* Sc4SbS3 (P63/mmc): r2SCAN net magnetization 0.00 μ_B/atom
* Sb5 Sc6 Te1 (C2/m, No. 12): r²SCAN+rVV10 bulk modulus B 72 GPa
* Ba8Sb4H2O (I4/mmm): r²SCAN+rVV10 bulk modulus B 37 GPa
* Ti7Co3 (P63mc): r2SCAN ΔE for the lowest-energy site swap of two unlike atoms 0.55 eV
* As1 Ca1 Rh6 Si3(10-11) slab (P-6m2, No. 187): RPA, on RPBE's structures E_ads^RPA(CO) -1.78 eV
* hexagonal YInO₃ (P6₃cm, No. 185): r²SCAN+rVV10 mass density 6.01 g/cc, energy above the lowest-energy combination of other phases 4 meV atom⁻¹, E_coh per atom 6.00 eV per atom
* sodium germanide (Na₁₅Ge₄) (I-43d, No. 220): r2SCAN formation enthalpy -0.09 eV per atom
* silver mercury gallium sulfide (AgHg₂GaS₄) (I-42m, No. 121): r2SCAN r2SCAN high-frequency relative permittivity 7.99